TiPd2 (I4/mmm) was studied in HSE06, where its ΔH_f equals -0.78 eV atom⁻¹.

Within PET-OMAD-S (machine-learned potential), Li2SrGeSe2S2 (Fmm2) is found to have a ΔH_f of -1.20 eV atom⁻¹.

Within PBEsol, Rb2NaMgF6 (Fm-3m) is found to have a lowest optical-branch frequency at the BZ center (negative for an imaginary mode) of 73.98 1/cm.

SrAgNiZn (R3m) (with the lattice vectors of SrIrNiZn) was studied in HSE06, where its D(E) averaged from about 0.2 eV below to about 0.2 eV above E_F equals 0.344 states/eV per atom and its average Fermi velocity equals 6.637 10⁵ m/s.

Within PBEsol, YSn (Cmcm) is found to have a lowest optical-branch frequency at the BZ center (negative for an imaginary mode) of 71.58 1/cm.

Within HSE06, InTiAl2Sb4 (I-4) is found to have a highest spin moment of any atom of 1.000 Bohr magnetons.

Within PBEsol, ordered Ba0.5Sr0.5 (P63/mmc) is found to have an average volume per atom of 55.0 Å^3/atom.

GeSn2 (P3m1) (+4.5% [0001] uniaxial strain, lateral dimensions fixed) was studied in HSE06, where its D(E) averaged from about 0.4 eV below to about 0.4 eV above E_F equals 0.101 states/eV per atom, its energy relative to the unstrained structure equals 18.70 meV atom⁻¹ and its uniaxial normal stress (compression negative) equals 4.156 GPa.